{"formula": "(11-20)-oriented CuNi2Co surface", "sg": "R-3m", "case": "7.4 Å film", "xc": "r2SCAN", "calculated band gap [eV]": 0.00}
{"formula": "Ti2Co2NiSi4", "sg": "P-3m1", "xc": "PBEsol", "calculated band gap [eV]": 0.00}
{"formula": "(100)-oriented Al3CoRu2 surface", "sg": "P4/nmm", "case": "6.2 Å film", "xc": "HSE06", "calculated band gap [eV]": 0.00}
{"formula": "(110)-oriented AlIrTcTa surface", "sg": "F-43m", "case": "10.9 Å film", "xc": "r2SCAN", "calculated band gap [eV]": 0.00}